DFT results

compound & symmetry & theory & formation energy [eV per atom] \\
\hline
Ti$_7$O$_9$ & C2/m & r2SCAN+U & -2.90 \\
LiGdO$_2$ & R-3m & DFT (r2SCAN) & -2.94 \\
K$_2$CuN & Pnma & hybrid DFT (HSE06) & 0.23 \\
Al3MoO6 & R32 & r2SCAN+U & -3.00 \\
BaLaZnRuO6 & P1 & DFT (r2SCAN) & -2.36 \\
RbGd2F7 & P-421m & DFT (PBE) & -3.78 \\
KB2PO6 & Cc & DFT (r2SCAN) & -2.47 \\
lanthanum oxide bromide & P4/nmm & DFT (PBE) & -2.98 \\